Calculated properties

Crystal  Theory  Remark  Minimum adatom–W distance at the TS of the lowest-barrier hop [Å]  Vertical distance above the clean surface's outermost atom at the saddle of the minimum-barrier hop [Å]  Bader charge at the saddle point of the lowest-barrier hop [e]  Magnitude of the adatom's Hirshfeld spin moment at the transition state of the lowest-barrier hop [Bohr magnetons]
a single Ru adatom on W(110) with Mn in a quarter of its top layer  PBEsol  the added element's arrangement is assumed  2.32  1.84  -0.52  0.12